{"formula": "CoGa2Se4", "sg": "#82", "xc": "r2SCAN and PBEsol+U", "elastic constant (C16) [GPa]": 0.1}
{"formula": "Pr4O4Se3", "sg": "Amm2", "xc": "r2SCAN meta-GGA", "elastic constant (C44) [GPa]": 47.5, "elastic constant (C55) [GPa]": 9.3, "elastic constant (C66) [GPa]": 49.5}